## LaRh₂PtB in P4/mmm
r2SCAN results
atomic volume: 15.9 Å^3/atom

## MoIr₂ in Cmcm
r2SCAN+rVV10 results
atomic volume: 14.4 Å^3/atom

## Cd₂SSe in P-4m2, under biaxial strain of +4.5% in the (110) plane
r2SCAN results
atomic volume: 27.5 Å^3/atom

## InNi2Si2 in I4/mmm
PET-OMat-S (machine-learned potential) results
atomic volume: 15.0 Å^3/atom